First-principles data

[r²SCAN+rVV10] tantalum occupying one tungsten site in a single layer of 2H-WSe2 in vacuum with both in-plane lattice constants expanded by 4% (remark: a lower bound, as the guest's own compounds aren't counted; not checked against measurements): formation energy of the neutral defect under W-rich conditions, with μ_Ta referenced to bcc Ta = -1.12 eV, formation energy of the neutral defect under Se-rich conditions, with μ_Ta referenced to bcc Ta = -2.61 eV
[r²SCAN+rVV10] As_W in free-standing monolayer 2H-WS2 (remark: not checked against measurements): formation energy when neutral (from solid As and bcc W) = 5.63 eV
[rev-vdW-DF2] F_ad on free-standing ML 2H-MoS2 at 4% tensile biaxial strain (remark: depends on the cell's size; not checked against measurements): neutral defect formation energy referenced to F2 gas = -0.61 eV
[HSE06] Ga on Mo's site in free-standing monolayer 2H-MoSe2 (remark: a lower bound, as the guest's own compounds aren't counted; not checked against measurements): E^f[D^0] at the Mo-rich limit, with solid Ga as the Ga reservoir = 4.14 eV, E^f[D^0] at the Se-rich limit, with solid Ga as the Ga reservoir = 1.83 eV
[rev-vdW-DF2] complex of Zr_Mo and a nearby H adatom in unsupported monolayer 2H-MoTe2 (remark: the same atoms are lower as another defect; a lower bound, as the guest's own compounds aren't counted; not checked against measurements): neutral formation energy E_form (Mo-rich, hcp Zr reference for Zr, gas-phase H2 reference for H) = -0.46 eV, neutral formation energy E_form (Te-rich, hcp Zr reference for Zr, gas-phase H2 reference for H) = -1.00 eV